Calculations on a Ga atom (bonded to 4 O; 3.65 Å from the defect) at interstitial H (charge -1; as H on metal; nearest metals Ga at 1.7 Å, In at 1.8 Å, Zn at 3.0 Å, In at 3.0 Å and Zn at 3.1 Å) in In-Ga-Zn oxide (amorphous, 2:1:2 metal atomic ratio) with LAK on r2SCAN geometries (remark: such values missed their lab check; a learned potential made the glass; usually not the lowest form at this charge; includes a lasting rearrangement of the glass) yield a gallium-71 quadrupolar coupling C_Q of -4.8 MHz.
Calculations on atomic site-swapping disorder in Ru2Al3 (I4/mmm) (LRO parameter S = 0.50 (S = 1 ordered, S = 0 random), ferromagnetic starting moments, static lattice, direction-averaged) with LDA + Kubo-Greenwood on PBEsol geometries (remark: not checked against measurements; a cell changed shape, which a film might not allow; relaxed without spin) yield a spin-up residual resistivity (spin parallel to the initial moments) of 470 μΩ cm and a spin-down residual resistivity (spin antiparallel to the initial moments) of 470 μΩ cm.
With r2SCAN on HSE06 geometries, we obtain for a Bi atom occupying a Zn lattice site in ZnO (zinc oxide) (charge +2, spin 1/2, about C3v symmetry, nucleus: O with 4 Zn at 1.98 to 2.07 Å, 3.16 Å from the atom with the most spin) a ¹⁷O NQCC of 0.18 MHz and a Voronoi spin population of the atom of 0.015 electrons.
Calculations on the dissociative step Si2H6* → 2 SiH3* on the Si-terminated NbSi2(10-12) slab precovered to 9.1 Cl nm⁻² (simulation cell of 1.53 nm² in the surface plane) with RPBE//rev-vdW-DF2 (remark: the surface itself rearranges; the layer rearranges into a lower form than its reference; an adsorbed state may be short-lived; it may split as it lands; the layer has a lower arrangement that the search missed; counts from the reactant's rearranged layer; the top may be too high, as its layer is in a higher form than the reactant's; the search may have missed a lower arrangement of the layer; may include a further rebuilding of the surface; getting through the layer probably has a higher barrier; only an estimate, as no saddle converged; the reactant is unbound in this method, so this means little) yield an Ea from the adsorbed reactant of 2.56 eV.
Calculations on the reaction SnI3* + F* + SiI4(g) → SnI4* + SiFI3(g) at a top Sn atom (originally bonded to 6 F) on SnF4(001) (lateral cell area of 1.65 nm²) with RPBE//r2SCAN+rVV10 (remark: not checked against measurements; a state may be metastable) yield a reaction energy of ligand uptake of -0.65 eV.
Calculations on the Si–N complex (Si_Zr–N_O) in monoclinic zirconia (P2_1/c) (charge -1, at a 4-fold site of O, C1 symmetry, local vibrational mode: the highest of 3, mainly a stretch of O-Si) with PBEsol at r2SCAN's lattice (remark: its lab check passed, but had no case like this) yield a mode frequency (harmonic) of 838 cm⁻¹.
With optB88-vdW//rev-vdW-DF2, we obtain for H/Rh(211) (EtCp precoverage 1.7 nm⁻²) (simulation cell of 1.78 nm² in the surface plane) (remark: the same calculation in rev-vdW-DF2 missed its lab check on clean surfaces; the clean surface's cell may differ in width) a weakening of adsorption relative to the clean surface (positive if weaker) of 0.07 eV.
Calculations on the reaction O-H* + ZnMe2 → O-ZnMe* + CH4 (first ligand exchange) on hydroxylated α-cristobalite SiO2(101) (single silanols, 4.9 OH/nm²) (periodic cell with a 1.63 nm² cross section) with RPBE//r2SCAN+rVV10 (remark: not checked against measurements) yield an E(pre-reaction complex) − E(surface) − E(gas-phase reactant) of 0.20 eV, a reaction energy after byproduct desorption, relative to the separated reactants of -0.79 eV, a ΔE_rxn from separated reactants to products still adsorbed on the surface of -0.68 eV and an energy change on desorption of the product molecule (adsorbed → gas) of -0.11 eV.